First-principles data

formula	space group	method	heat of formation [eV/atom]
Mn2RuSn	I-4m2	r2SCAN meta-GGA	-0.2
KCaScCl6	P-31c	r²SCAN+rVV10	-2.6
La5Zn2Ga	I4/mcm	r2SCAN meta-GGA	-0.3
CH5ClNO3PZn	P21/c	r²SCAN+rVV10	-1.1
Ca4In2Al	R-3m	r2SCAN meta-GGA	-0.4
GdInSe2	R-3m	r²SCAN+rVV10	-1.5
K4NpPu3O8	R-3m	r2SCAN meta-GGA	-2.7
CaIrF6	C2/m	r2SCAN meta-GGA	-2.6
NbRh5	Cmmm	r2SCAN meta-GGA	-0.4
Sr5Cu2	C2/c	r2SCAN meta-GGA	0.0
PmAlH6	R-3m	r2SCAN meta-GGA	-0.4
Mg3(PO4)2·22H2O	P-1	r²SCAN+rVV10	-1.4
C8H8Cl2O4S	P-1	r²SCAN+rVV10	-0.4
Fr2NiI5	I4mm	r²SCAN+U+rVV10	-0.9
CrPd9In2	P4/mmm	r2SCAN meta-GGA	-0.4
SrAu5In2	Immm	r2SCAN meta-GGA	-0.4
Eu(OH)2I	P21/m	r²SCAN+rVV10	-1.8
Rb2PdI3F	Amm2	r²SCAN+rVV10	-1.4
KCaHgCl5	C2/c	r²SCAN+rVV10	-1.9
KIF2	R-3m	r2SCAN meta-GGA	-2.0
C11H16BrN	P21	r²SCAN+rVV10	-0.1
BaThTe4	C2/m	r²SCAN+rVV10	-1.5
TlLa(SO3)2	C2/c	r2SCAN meta-GGA	-2.0
HfZrTiNiPd3As4	Pm	r2SCAN meta-GGA	-0.8
ordered Mg0.25Hg0.75Br2	R-3m	r²SCAN+rVV10	-0.8
Au3GaBi2	Imm2	r2SCAN meta-GGA	0.0
YTiP2	R-3m	r2SCAN meta-GGA	-1.5
Ba11Bi10	I4/mmm	r²SCAN+rVV10	-1.1
MgAg3Al2	P4/mmm	r2SCAN meta-GGA	-0.1
Ca3Pd4Al7	C2/m	r2SCAN meta-GGA	-0.7
HgPdTeO6	P-31c	r2SCAN meta-GGA	-0.7
Ni2VGe	P4/mmm	r2SCAN meta-GGA	-0.2